When the (100) surface of orthorhombic Ni<sub>3</sub>Cu<sub>2</sub>Al<sub>5</sub> in Cmmm (t<sub>film</sub> = 6.1 Å) is calculated with r²SCAN, the mean nearest-neighbour distance is 2.459 angstrom, the film thickness measured between the outermost atomic centers is 4.340 angstrom and the shortest interatomic contact is 2.398 angstrom.

When the (111) surface of cubic Mg<sub>6</sub>Si<sub>2</sub>N in Fm-3m (t<sub>film</sub> = 4.9 Å) is calculated with r²SCAN, the surface energy is 0.82 J/m^2.